Computed values

At the r2SCAN level, a neutral missing cadmium atom (VCd) (site 4 of 5) in Cd5ZnS6 (space group Pm) (supercell size: 24 atoms) shows a mean radial displacement of the defect's first coordination shell (positive outward) of -0.046 angstrom and a maximum change in position of a host atom of 0.105 angstrom.
At the r2SCAN level, a neutral In-on-Sc antisite (site 3 of 3) in Sc3InAl4N8 (space group Cm) (32-atom cell) shows a mean radial displacement of the defect's first coordination shell (positive outward) of 0.044 angstrom and a maximum change in position of a host atom of 0.055 angstrom.
According to HSE06, neutral antisite tellurium on the zinc sublattice (TeZn) (next to 3 Se and 1 Te) in Zn2SeTe (space group P3m1) (supercell size: 36 atoms) has a mean radial displacement of the defect's first coordination shell (positive outward) of 0.296 angstrom and a maximum change in position of a host atom of 0.332 angstrom.
According to PBEsol, a neutral Pt vacancy (site 1 of 2) in Pt4Ni3 (space group R3) (28-atom cell) has a mean radial displacement of the defect's first coordination shell (positive outward) of -0.052 angstrom and a maximum change in position of a host atom of 0.079 angstrom.
According to r2SCAN, a neutral missing yttrium atom (VY) in YCu2Ga2 (space group I4/mmm) (supercell size: 25 atoms) has a mean radial displacement of the defect's first coordination shell (positive outward) of 0.005 angstrom and a maximum change in position of a host atom of 0.084 angstrom.
According to r2SCAN, a neutral Y-on-Ag antisite in Y5Pt2Ag (space group I4/mcm) (32-atom cell) has a mean radial displacement of the defect's first coordination shell (positive outward) of 0.091 angstrom and a maximum change in position of a host atom of 0.209 angstrom.
According to PBEsol, a neutral Cr vacancy in Hf2CrMn3 (space group R-3m) (24-atom cell) has a mean radial displacement of the defect's first coordination shell (positive outward) of -0.048 angstrom and a maximum change in position of a host atom of 0.072 angstrom.
According to r2SCAN, a neutral missing copper atom (VCu) in AgCu2 (space group Fd-3m) (supercell size: 24 atoms) has a mean radial displacement of the defect's first coordination shell (positive outward) of -0.072 angstrom and a maximum change in position of a host atom of 0.082 angstrom.
At the r2SCAN level, neutral antisite antimony on the arsenic sublattice (SbAs) (site 2 of 3) in Ga6As5Sb (space group Pmm2) (supercell size: 24 atoms) shows a mean radial displacement of the defect's first coordination shell (positive outward) of 0.122 angstrom and a maximum change in position of a host atom of 0.136 angstrom.
According to r2SCAN, a neutral missing oxygen atom (VO) in low cristobalite (silicon dioxide) (supercell size: 24 atoms) has a mean radial displacement of the defect's first coordination shell (positive outward) of -0.288 angstrom and a maximum change in position of a host atom of 0.899 angstrom.
According to r2SCAN, a neutral Zn-on-Zr antisite (site 2 of 3) in YZr5Zn6 (space group Immm) (24-atom cell) has a mean radial displacement of the defect's first coordination shell (positive outward) of -0.147 angstrom and a maximum change in position of a host atom of 0.180 angstrom.
At the r2SCAN level, a neutral Au vacancy in Pd7Au2 (space group P-31m) (27-atom cell) shows a mean radial displacement of the defect's first coordination shell (positive outward) of -0.049 angstrom and a maximum change in position of a host atom of 0.103 angstrom.
According to HSE06, neutral antisite silicon on the magnesium sublattice (SiMg) (4-fold site) in Mg4SnSiO8 (space group C2/m) (supercell size: 28 atoms) has a mean radial displacement of the defect's first coordination shell (positive outward) of -0.087 angstrom and a maximum change in position of a host atom of 0.417 angstrom.
According to r2SCAN, neutral antisite copper on the tungsten sublattice (CuW) in CaCuW2O8 (space group P-1) (supercell size: 36 atoms) has a mean radial displacement of the defect's first coordination shell (positive outward) of 0.007 angstrom and a maximum change in position of a host atom of 0.376 angstrom.
According to r2SCAN, a neutral missing carbon atom (VC) in Sc3C2 (space group P-3m1) (supercell size: 35 atoms) has a mean radial displacement of the defect's first coordination shell (positive outward) of 0.127 angstrom and a maximum change in position of a host atom of 0.144 angstrom.
According to r2SCAN, a neutral missing tantalum atom (VTa) in TaNb4Ga3 (space group C2/c) (supercell size: 32 atoms) has a mean radial displacement of the defect's first coordination shell (positive outward) of -0.089 angstrom and a maximum change in position of a host atom of 0.199 angstrom.
At the r2SCAN level, a neutral Nb-on-Ge antisite (next to 3 Nb and 6 Pd) in NbPdGe (space group P-62m) (27-atom cell) shows a mean radial displacement of the defect's first coordination shell (positive outward) of 0.032 angstrom and a maximum change in position of a host atom of 0.116 angstrom.
At the r2SCAN level, a neutral In vacancy (site 1 of 2) in AgIn (space group P6/mmm) (36-atom cell) shows a mean radial displacement of the defect's first coordination shell (positive outward) of -0.027 angstrom and a maximum change in position of a host atom of 0.034 angstrom.
At the r2SCAN level, a neutral missing tungsten atom (VW) in W3Mo3RuIr (space group R3) (supercell size: 32 atoms) shows a mean radial displacement of the defect's first coordination shell (positive outward) of -0.055 angstrom and a maximum change in position of a host atom of 0.148 angstrom.
According to r2SCAN, neutral antisite copper on the aluminum sublattice (CuAl) in CaCu2Al (space group P63/mmc) (supercell size: 32 atoms) has a mean radial displacement of the defect's first coordination shell (positive outward) of -0.014 angstrom and a maximum change in position of a host atom of 0.030 angstrom.
According to r2SCAN, neutral antisite palladium on the magnesium sublattice (PdMg) in MgPd4In3 (space group I4/mmm) (supercell size: 32 atoms) has a mean radial displacement of the defect's first coordination shell (positive outward) of 0.031 angstrom and a maximum change in position of a host atom of 0.092 angstrom.
According to r2SCAN, neutral antisite lanthanum on the strontium sublattice (LaSr) in Sr3LaFe4O12 (space group Im-3m) (supercell size: 40 atoms) has a mean radial displacement of the defect's first coordination shell (positive outward) of -0.042 angstrom and a maximum change in position of a host atom of 0.048 angstrom.
At the r2SCAN level, neutral antisite indium on the zinc sublattice (InZn) in La2ZnIn (space group P4/mmm) (supercell size: 32 atoms) shows a mean radial displacement of the defect's first coordination shell (positive outward) of 0.093 angstrom and a maximum change in position of a host atom of 0.094 angstrom.
At the r2SCAN level, neutral antisite zinc on the magnesium sublattice (ZnMg) in Ca2Mg3Zn (space group R-3m) (supercell size: 24 atoms) shows a mean radial displacement of the defect's first coordination shell (positive outward) of -0.075 angstrom and a maximum change in position of a host atom of 0.084 angstrom.
According to r2SCAN, neutral antisite nickel on the molybdenum sublattice (NiMo) (next to 6 Mo, 4 Ni and 2 W) in W3Mo3Ni2 (space group P4mm) (supercell size: 32 atoms) has a mean radial displacement of the defect's first coordination shell (positive outward) of -0.059 angstrom and a maximum change in position of a host atom of 0.094 angstrom.
According to r²SCAN+rVV10, a neutral missing molybdenum atom (VMo) in ZrTaMo2S8 (space group P-6m2) (supercell size: 36 atoms) has a mean radial displacement of the defect's first coordination shell (positive outward) of 0.076 angstrom and a maximum change in position of a host atom of 0.344 angstrom.
According to r2SCAN, a neutral missing silver atom (VAg) (site 3 of 3) in Pt3Ag5 (space group R-3m) (supercell size: 32 atoms) has a mean radial displacement of the defect's first coordination shell (positive outward) of -0.043 angstrom and a maximum change in position of a host atom of 0.071 angstrom.
According to r2SCAN, neutral antisite cadmium on the zinc sublattice (CdZn) in Cd2Hg3ZnS6 (space group P3m1) (supercell size: 48 atoms) has a mean radial displacement of the defect's first coordination shell (positive outward) of 0.142 angstrom and a maximum change in position of a host atom of 0.159 angstrom.
According to HSE06, a neutral F vacancy (site 1 of 3) in K3Ni2F7 (space group I4/mmm) (24-atom cell) (remark: not the ground state) has a mean radial displacement of the defect's first coordination shell (positive outward) of -0.054 angstrom and a maximum change in position of a host atom of 0.074 angstrom.
At the r2SCAN level, neutral antisite vanadium on the cobalt sublattice (site 2 of 3) in VCo7 (space group P-6m2) (supercell size: 24 atoms) (remark: doubtful) shows a mean radial displacement of the defect's first coordination shell (positive outward) of 0.029 angstrom and a maximum change in position of a host atom of 0.083 angstrom.
At the PBEsol level, a neutral missing cesium atom (VCs) in cesium hexabromouranate(IV) (Cs2UBr6) (space group Fm-3m) (supercell size: 36 atoms) shows a mean radial displacement of the defect's first coordination shell (positive outward) of 0.078 angstrom and a maximum change in position of a host atom of 0.084 angstrom.
According to r2SCAN, a neutral Al vacancy in Heusler HfCu2Al (space group Fm-3m) (32-atom cell) has a mean radial displacement of the defect's first coordination shell (positive outward) of 0.008 angstrom and a maximum change in position of a host atom of 0.038 angstrom.